First-principles data

| Formula | System | Functional | Remark | Result |
|---|---|---|---|---|
| isolated slab with 5 metal-atom layers built from bulk ferroelectric Pca21 ZrO2 in the (111) orientation | polar axis along c, 3 NH3 adsorbed on each surface per 46 Å² cell | one-shot HSE06 on r2SCAN+rVV10 orbitals and geometries | not checked against measurements; sensitive to the arrangement of H; the k-mesh can miss a band edge | electron affinity χ of the positively poled surface, referenced to the bulk conduction band minimum -0.89 eV; electron affinity of the P− face measured from the bulk E_C 0.43 eV |
| substrate-free HfO2 film 2 cation layers thick, cut parallel to the (010) plane of the non-polar Pbcn crystal | Miller indices referred to a 4.9 × 5.7 × 5.2 Å cell, clean surface | HSE06 on r2SCAN+rVV10 geometries | not checked against measurements; the k-mesh can miss a band edge | mean electron affinity χ of the two faces, referenced to the bulk conduction band minimum 2.12 eV |